Computed values

Q: What does HSE06 give for V3ZrO9 in Cc?
A: The theoretical band gap is 2.03 eV.

Q: What does HSE06 give for Ga3CuP2Se2 in P-4m2?
A: The theoretical band gap is 1.63 eV.